DFT results

copper (space group Fm3̄m), H-P pair (interstitial H and P on Cu's site), 108-site supercell, 3.16 Å apart, sharing 3 host neighbours, H beside 6 Cu; DFT (r2SCAN) (remark: not checked against measurements); binding energy (positive if they attract): -0.013 eV